DFT results

formula & space group & system & theory & result \\
\hline
AsSbZn & P3m1, #156 & - & r²SCAN+D4 & V/N 21.2 Å³ per atom \\
AsS$_{3}$Zn & C2/m, #12 & +1.5% biaxial strain in the (001) plane, other dimensions held & rVV10 & E(ε) − E(0) 3.975 meV per atom; mean in-plane stress σ$_{∥}$ (positive = tensile) 1.903 GPa \\